Calculated properties

## a-SiO2 (4.1 OH/nm²), band of the Si-C stretch of CH3 bonded to Si (mixed with the skeletal bend at Si bonded to C, two N and O; one mode per cell) at the reacting site after the step O-H* + SiMe2(NMe2)2 → O-SiMe(NMe2)2* + CH4, computational cell 1.5 nm² in area
r2SCAN+rVV10 results
remark: not checked against measurements; one small patch, and a learned potential made the glass; the product may have lower forms
IR intensity per cell with the field normal to the surface: 19 km/mol

## bare (110)-oriented tungsten surface, surface W atom (bonded to H and 10 W; level with the adsorbate-free surface's top heavy atom; one of 2 alike) beside the adsorbed product of the step aniline → NHPh* + H* (aniline dissociates at a bond to H), 0.88 nm⁻² coverage
r2SCAN+rVV10 results
remark: the product may have lower forms
bond distance R(W–H): 1.89 Å
shortest W–W bond: 2.68 Å
maximum bond distance r_max(W–W): 3.16 Å

## gaseous Ge(SiH3)⁻, triplet, anion of: (silyl)germanium
ωB97X-D3(BJ) results
Ge–Si distance: 2.406 Å

## mono-H-terminated Si(100)-(2×1) (one H bonded to each dimer atom), etch step (*Si)2(*SiH)SiF + HF(g) → (*Si)2SiF2 + *SiH2 (HF breaking the Si-Si dimer bond), periodic surface cell, 1.18 nm² in area
r2SCAN+rVV10 results
r(Si-F) at the TS, bond formed: 2.02 Å
r(Si-H) at the TS, bond formed: 2.02 Å
r(F-H) at the TS, bond broken: 1.02 Å
r‡(Si-Si), bond cleaved in the reaction: 2.92 Å
lower-bound estimate of the imaginary harmonic frequency at the transition state: 354 cm-1

## zinc-blende ZnS(110), with one H2S for each top Zn, a third of them split into SH and H, reaction S-H* + MoO2Cl2 → S-MoO2Cl* + HCl (first ligand exchange), slab model with a 1.22 nm² lateral cell
HSE06-D3(BJ)//r2SCAN+rVV10 results
remark: not checked against measurements; the reference surface relaxed to a lower form
E_ads before reaction (negative = bound): -1.00 eV
E_rxn (separated products vs. separated reactants): -0.43 eV
ΔE_rxn from the separated reactants to the separated products, at the most favourable site found: -0.56 eV
product-complex energy relative to the separated reactants (products adsorbed, not yet desorbed): -0.79 eV
ΔE_des of the gaseous product: 0.36 eV

## a-Ga-Zn-O (cation ratio Ga:Zn = 1:5), 60 Zn atoms, sample 2, generated by quenching, no defect introduced
LAK on r2SCAN geometries results
remark: such values missed their lab check; a learned potential made the glass
site-averaged absolute value of C_Q for ⁶⁷Zn (all Zn sites): 22.8 MHz
mean absolute ⁶⁷Zn C_Q of the 4 ZnO3 sites: 54.3 MHz
mean absolute ⁶⁷Zn C_Q of the 50 ZnO4 sites: 21.0 MHz
mean absolute ⁶⁷Zn C_Q of the 6 ZnO5 sites: 16.8 MHz

## ZnGaInO4 in P2/m, substitutional Ir on the Ga site, Ga and Zn ordered in rows, charge +1, spin 1/2, about Cs symmetry, nucleus: O with 1 Ir at 1.89 Å, 2 Zn at 2.05 to 2.07 Å and 1 Ga at 2.23 Å, 1.89 Å from the atom with the most spin
DD-PBE0 on HSE06 geometries results
¹⁷O isotropic hyperfine coupling constant: -11.1 MHz
¹⁷O anisotropic hfi parameter (A∥ − a)/2: -21.3 MHz
¹⁷O quadrupole coupling constant: -8.62 MHz
∫(ρ↑ − ρ↓) dV over the atom's Voronoi cell: 0.113 electrons

## the gas-phase dissociative ionization e⁻ + V(CF3)Cl3 → V(CF3)Cl2⁺ (rearranged) + Cl + 2 e⁻
PBE0-D3(BJ)//ωB97X-D3(BJ) results
remark: not checked against measurements
reaction threshold energy from thermochemistry at 0 K: 11.32 eV

## wurtzite Al0.67Sc0.33N doped with 33.3% Ga on the cation sites, σ = 0, single SQS configuration, Sc16Al16Ga16N48
r2SCAN+rVV10 results
ε11^S (static, ⊥ c): 10.03
c-axis static dielectric constant, strain-clamped: 12.94

## AlPd2Sr2 in Fdd2, r2SCAN-relaxed structure, c < a < b
PBEsol results
(ρ₀λ)_a, constant mean free path: 33.4 ×10⁻¹⁶ Ω m²
resistivity–mean free path product for transport along b, constant-λ approximation: 21.2 ×10⁻¹⁶ Ω m²
ρλ along the c axis at constant λ: 39.7 ×10⁻¹⁶ Ω m²
ρλ product (constant mean free path, from the direction-averaged conductivity): 29.3 ×10⁻¹⁶ Ω m²

## iridium in place of an tantalum atom in amorphous Cu50Ta50, site average
RPBE on r2SCAN geometries results
remark: not checked against measurements; a learned potential made the glass; only 2 sites gave a value
energy of substitution with Ir and Ta chemical potentials taken from the bulk elements: -0.97 eV

## bare (0001) face of alpha-phase Al2O3, reaction Al(dmae)2* + Hdmae(g) → Al(dmae)3* + H* (on O) (dmae = 2-dimethylaminoethoxide) at a top Al atom (originally bonded to 3 O), periodic surface cell, 1.37 nm² in area
RPBE//r2SCAN+rVV10 results
remark: not checked against measurements; a state may be metastable; crowded by its periodic images
reaction energy of the ligand uptake step: 0.21 eV

## gas-phase elimination of the SH⁻ anion from SeCl(SH)⁻ to leave SeCl
ωB97M-V//ωB97X-D3(BJ) results
remark: not checked against measurements
dissociation energy (T = 0 K): 1.90 eV

## tetragonal (P42/nmc) ZrO2 with La on 6.25% of the cation sites, Ti on 3.12% of the cation sites and compensating vacancies on 1.56% of the O sites, stress-free, one quasi-random Zr29La2TiO63 cell
r2SCAN+rVV10 results
effective coordination number of La: 7.8
d_mean(La), bond length: 2.430 Å
effective coordination number of Zr: 6.6
d_mean(Zr), bond length: 2.152 Å
effective coordination number of Ti: 4.2
d_mean(Ti), bond length: 1.880 Å

## Al3Ti in I4/mmm, F at an interstitial site, F incorporated from HF with loss of H2, at its preferred site coordinated to 2 Al and 1 Ti
RPBE on rescaled r2SCAN geometries results
remark: not checked against measurements
energy of solution ΔE_sol (ZPE not included): 1.72 eV
solution energy including r2SCAN zero-point energy: 1.67 eV

## OH adsorbed on bare MgO(100), coverage 0.71 per nm², intact
ωB97M-V//r2SCAN+rVV10 results
remark: not checked against measurements
Ead (negative values indicate attraction to the surface): -0.83 eV

## an O vacancy near the interface of amorphous HfO2 on amorphous SiO2 (model 2), 1.2 Å into the amorphous SiO2 from interface 1, total charge 0, reaction: Si-Si + a free H atom → Si• + H-Si, or a bridge of H
HSE06 + transition-state theory with a kT/h prefactor results
remark: one path at one site in one model; not checked against measurements
base-10 logarithm of the reverse rate constant (s⁻¹) including zero-point energy at 125 °C: 6.8
base-10 logarithm of the reverse rate constant (s⁻¹) including zero-point energy at 400 °C: 9.5

## monoclinic ZrO2 in P2_1/c, substitutional Mg on the Zr site neighboring substitutional C on the O site, charge +4, at a 3-fold site of O, C1 symmetry, local vibrational mode: the 3rd highest of 3, mostly of atoms other than the defect's C
r²SCAN results
remark: its lab check passed, but had no case like this
harmonic wavenumber ν̃: 1088 cm-1
ω_harm (¹²C → ¹³C at the defect's C): 1086 cm-1

## polar orthorhombic (Pca21) ZrO2 with Zn on 3.12% of the cation sites and Mo on 3.12% of the cation sites, cell and ions relaxed to zero stress, single Zr30ZnMoO64 SQS cell, single-domain state, 1 along the long axis, 3 along P measured from the fluorite phase
r²SCAN results
remark: not checked against measurements
elastic stiffness C44: 79 GPa
elastic stiffness C55: 70 GPa
elastic stiffness C66: 104 GPa

## ZB GaAs, Mo at an interstitial site, using elemental reference phases for the atomic chemical potentials
HSE06 results
remark: a lower state may be missing; a hybrid suits this metal reservoir poorly; not checked against measurements
defect formation energy at mid-gap: 3.53 eV
preferred defect charge q with the electron chemical potential at mid-gap: 1 e
E_f(q = +2, EF = E_VBM): 2.50 eV
E_f(q = +1, EF = E_VBM): 2.85 eV
E_f(q = 0, EF = E_VBM): 3.68 eV

## amorphous In-Ge oxide (In:Ge = 5:1)
DD-PBE0 results
remark: a learned potential made the glass; not checked against measurements
electronic dielectric constant ε∞: 3.85

## a-Ga-Zn-O (cation ratio Ga:Zn = 1:2), O atom (bonded to 3 Zn; 3.13 Å from the defect) at interstitial H (charge -1; as H on metal; nearest metals Ga at 1.6 Å, Zn at 1.8 Å, Zn at 2.8 Å, Ga at 2.9 Å and Ga at 2.9 Å)
r²SCAN results
remark: such values missed their lab check; a learned potential made the glass; usually not the lowest form at this charge
oxygen-17 quadrupolar coupling C_Q: 2.82 MHz
electric field gradient asymmetry parameter: 0.20

## gaseous AlMe2Et, name: ethyldimethylaluminium
ωB97X-D3(BJ) results
q_Hirshfeld(Al): 0.58 e
Hirshfeld fragment charge per coordinated methyl group: -0.20 e
Hirshfeld fragment charge of C2H5: -0.19 e

## Cu (111), bare, reaction [C4H9S]* + Hf(NEtMe)4 → NEtMe* + [C4H9S]Hf(NEtMe)3* (Hf(NEtMe)4 = tetrakis(ethylmethylamido)hafnium) at a full inhibitor layer of butanethiol (bound by BuSH → C4H9S* + ½ H2; 6.1 per nm²), less one molecule per cell,, 1.48 nm² of surface per supercell
optB88-vdW//r2SCAN+rVV10 results
remark: not checked against measurements; a product has no bond to the surface, and might desorb; a surface atom is drawn up, over an unknown barrier
ΔE_rxn (separated reactants → adsorbed products): 0.89 eV

## surface reaction SiCl2I2(ads) → SiClI2(ads) + Cl(ads) on C49-TiSi2(021) with Si termination (lattice parameters a < c < b)
optB88-vdW//rev-vdW-DF2 results
remark: not checked against measurements; the surface itself rearranges; an adsorbate has partly split
reaction energy for separately adsorbed reactants and products: -1.33 eV

## amorphous In-Ga oxide (In:Ga = 2:1), O atom (bonded to 2 In and 1 Ga at 1.88 to 2.16 Å), defect-free, quenched sample 1
r²SCAN results
remark: such values missed their lab check; a learned potential made the glass
oxygen-17 quadrupolar coupling C_Q: 5.29 MHz
electric field gradient asymmetry parameter: 0.73

## (111) surface of cubic bixbyite In2O3, initially clean, following adsorption of 1.7 HBr nm⁻², periodic surface cell, 1.78 nm² in area
r2SCAN+rVV10 results
remark: from a provisional projection
pre-modification mean ICOHP of the back bonds to In that survive, at surface O that becomes bonded to 1 added H: -4.13 eV
mean ICOHP of the intact O–In back bonds after modification, for surface O bonded to 1 added H: -2.56 eV

## nitrogen substituting for oxygen in amorphous indium zinc oxide with In:Zn = 2:1, at an O site originally bonded to Zn at 1.87 Å, In at 2.04 Å, Zn at 2.05 Å
HSE06 results
remark: a learned potential made the glass; not checked against measurements, and a related check on crystals missed; one site in one model
reaction energy for filling the oxygen vacancy with ½N2 (charge state 0 → -1, Fermi level at the CBM, negative if favorable): 1.89 eV
reaction energy for filling the oxygen vacancy with ½N2 (charge state +2 → -1, Fermi level at the CBM, negative if favorable): 1.03 eV

## one added water molecule (whole or as two hydroxyls) in amorphous In-Ga oxide (In:Ga = 1:5), at a site beside a void where it rests at charge 0 as two hydroxyls, with O bonded to Ga at 1.88 Å, Ga at 1.90 Å, and O bonded to Ga at 1.96 Å, Ga at 2.10 Å, Fermi level at the conduction band minimum, against water vapour
HSE06 (relaxed in HSE06) results
remark: a learned potential made the glass; not checked against measurements, and a related check on crystals missed; without dispersion; one site in one model
E_f (q = 0): -0.92 eV

## CH2NC* on Mo(110)
rev-vdW-DF2 results
shortest C–Mo bond length between adsorbate and surface: 2.09 Å
shortest N–Mo bond length between adsorbate and surface: 2.16 Å
largest C-N bond length inside the adsorbate: 1.42 Å
intramolecular C–H bond length of the adsorbed species: 1.10 Å

## InHfCu2 in Fm-3m, single-crystalline, specularity parameter p = 0, average over crystal orientations
RPBE + a Boltzmann size-effect model results
remark: not checked against measurements; its bulk resistivity comes from a calculation that missed its lab check
resistivity of a 5 nm wide square wire at 295 K: 39.1 μΩ·cm
resistivity of a 10 nm wide square wire at 295 K: 26.0 μΩ·cm
resistivity of a 20 nm wide square wire at 295 K: 19.5 μΩ·cm
resistivity of a 50 nm wide square wire at 295 K: 15.8 μΩ·cm

## Ni in Fm-3m, stretched along [110], otherwise unconstrained
r²SCAN results
remark: not checked against measurements
engineering tensile strain at peak stress: 8.5 %